First-principles data

## rhombohedral UCdO4
PBEsol results
lowest optical phonon at the zone centre (negative if imaginary): 90.43 cm⁻¹
mean electronic relative permittivity: 7.318
long-wavelength refractive index (mean over directions): 2.705
birefringence (extraordinary less ordinary index): -0.205

## trigonal BeCd5Te6 (space group P3m1, trigonal)
PBEsol results
lowest optical phonon at the zone centre (negative if imaginary): 19.27 cm⁻¹

## Ta5Sb (space group Cmmm)
SevenNet-l3i5 (machine-learned potential) results
remark: doubtful: it relaxed to a cell whose proportions differ from the given one's by over 8%
lowest optical phonon at the zone centre (negative if imaginary): 39.45 cm⁻¹

## Sr4Zn3Ga (space group Pmm2)
PET-MAD-S 1.6 (machine-learned potential) results
lowest optical phonon at the zone centre (negative if imaginary): 44.49 cm⁻¹

## BaSrAl2F10 (space group C2)
PET-MAD-S 1.6 (machine-learned potential) results
lowest optical phonon at the zone centre (negative if imaginary): 22.50 cm⁻¹

## tetragonal K2TeCl4I2 (space group I4/mmm, tetragonal)
PET-OMat-S (machine-learned potential) results
lowest optical phonon at the zone centre (negative if imaginary): -50.81 cm⁻¹

## rhombohedral Cd4Hg3Se3Te4 (space group R3m, rhombohedral)
Stillinger-Weber (force field) results
lowest optical phonon at the zone centre (negative if imaginary): 20.31 cm⁻¹

## orthorhombic Li2AgP (space group Cmcm, orthorhombic)
PET-OMAD-S (machine-learned potential) results
lowest optical phonon at the zone centre (negative if imaginary): 37.73 cm⁻¹

## trigonal Ca3Al3Si2TaO14 (space group P321, trigonal)
PBEsol results
lowest optical phonon at the zone centre (negative if imaginary): 67.84 cm⁻¹
mean electronic relative permittivity: 3.330
long-wavelength refractive index (mean over directions): 1.825
birefringence (extraordinary less ordinary index): 0.052

## TaTiV5Pd (space group Immm)
PET-OMat-S (machine-learned potential) results
lowest optical phonon at the zone centre (negative if imaginary): 123.6 cm⁻¹

## tetragonal Mn4Co3Pd (space group P4/mmm, tetragonal)
PBEsol results
lowest optical phonon at the zone centre (negative if imaginary): 96.49 cm⁻¹

## V5Ge (space group P-62m)
MACE-MPA-0 (machine-learned potential) results
lowest optical phonon at the zone centre (negative if imaginary): -68.87 cm⁻¹

## orthorhombic Sc3RhRu2Ge3 (space group Amm2, orthorhombic)
SevenNet-l3i5 (machine-learned potential) results
lowest optical phonon at the zone centre (negative if imaginary): 57.59 cm⁻¹

## CaMg2Au2 (space group I4/mmm)
MACE-MPA-0 (machine-learned potential) results
lowest optical phonon at the zone centre (negative if imaginary): 59.72 cm⁻¹

## tetragonal NbRh6Ga (space group P4/mmm, tetragonal)
PET-OMat-S (machine-learned potential) results
lowest optical phonon at the zone centre (negative if imaginary): 107.4 cm⁻¹

## KAgGe2H6 (space group Pm)
PBEsol results
lowest optical phonon at the zone centre (negative if imaginary): 36.80 cm⁻¹
mean electronic relative permittivity: 4.532
long-wavelength refractive index (mean over directions): 2.129

## tetragonal ReNi2Pd2Cu3 (space group P4mm, tetragonal)
PET-OMat-S (machine-learned potential) results
lowest optical phonon at the zone centre (negative if imaginary): 104.9 cm⁻¹

## orthorhombic La2NiLiGe4 (space group Amm2, orthorhombic)
SevenNet-0 (machine-learned potential) results
lowest optical phonon at the zone centre (negative if imaginary): -55.01 cm⁻¹

## Y2ZnSnN4 (space group Pm)
PET-OMAD-S (machine-learned potential) results
lowest optical phonon at the zone centre (negative if imaginary): 58.93 cm⁻¹

## tetragonal FeHf2Ga2 (space group P4/mbm, tetragonal)
PET-OMat-S (machine-learned potential) results
lowest optical phonon at the zone centre (negative if imaginary): 27.44 cm⁻¹

## hexagonal Ba2AgNiSb2 (space group P-6m2, hexagonal)
r2SCAN results
lowest optical phonon at the zone centre (negative if imaginary): 54.70 cm⁻¹

## BaFeSb2O6 (space group R3)
MACE-MPA-0 (machine-learned potential) results
lowest optical phonon at the zone centre (negative if imaginary): 49.40 cm⁻¹

## L12 TiPd3
r2SCAN results
lowest optical phonon at the zone centre (negative if imaginary): 138.2 cm⁻¹

## tetragonal Eu3TiPt4 (space group P4/mmm, tetragonal)
PET-OMat-S (machine-learned potential) results
lowest optical phonon at the zone centre (negative if imaginary): 34.12 cm⁻¹

## monoclinic C3H6N2S (space group P2_1/c, monoclinic), at 2 gigapascals
HSE06+D3(BJ) results
remark: doubtful: the cell isn't fully relaxed
lowest optical phonon at the zone centre (negative if imaginary): 32.76 cm⁻¹

## monoclinic Cu2ZnSnSe3Te (space group Cm, monoclinic)
SevenNet-l3i5 (machine-learned potential) results
lowest optical phonon at the zone centre (negative if imaginary): 50.23 cm⁻¹

## monoclinic Sn3STe2 (space group Cm, monoclinic)
PET-OMat-S (machine-learned potential) results
lowest optical phonon at the zone centre (negative if imaginary): 43.21 cm⁻¹

## orthorhombic Na2H11PO8 (space group Pmn2_1, orthorhombic), under uniaxial strain of +3% in the [100] direction, other dimensions fixed
PET-OMat-S+D3(BJ) (machine-learned potential) results
lowest optical phonon at the zone centre (negative if imaginary): 71.42 cm⁻¹

## tetragonal Ta7Si (space group I4/mmm, tetragonal)
MACE-MPA-0 (machine-learned potential) results
lowest optical phonon at the zone centre (negative if imaginary): 53.39 cm⁻¹

## Ti4TaCrSi4 (space group P3m1)
PET-OMat-S (machine-learned potential) results
lowest optical phonon at the zone centre (negative if imaginary): -79.00 cm⁻¹

## tetragonal Ta2Ni2Al (space group P4/mbm, tetragonal)
MACE-MPA-0 (machine-learned potential) results
lowest optical phonon at the zone centre (negative if imaginary): 78.15 cm⁻¹

## Cd4HgO5 (space group I4/m)
SevenNet-0 (machine-learned potential) results
lowest optical phonon at the zone centre (negative if imaginary): 74.04 cm⁻¹